DFT results

Task: estimate the rev-vdW-DF2 result for an ordered monolayer of the thiol C10H5F17S (R-SH → RS* + H*, R = 1H,1H,2H,2H-perfluorodecyl, H* on a surface anion) on bare anatase TiO2(101) (2.58 molecules per nm², 1 per cell) (remark: protons moved, so the layer isn't quite the equation's product).
Answer: number of gauche torsions along the tails, N$_g$ 0 per cell, mean count of surface attachment bonds 1 per molecule and bond length between the molecule's anchoring S atom and the substrate Ti 2.69 Å

Task: estimate the rev-vdW-DF2 result for an ordered monolayer of the phosphonic acid C11H25O3P (R-PO(OH)2 → RPO3H* + ½ H2, R = undecyl) on bare Cu(100) surface (surface density 3.94 molecules per nm², 1 in each cell).
Answer: number of gauche torsions along the tails, N$_g$ 0 per cell, mean count of surface attachment bonds 3 per molecule and mean d(O_mol–Cu_surf) 2.12 Å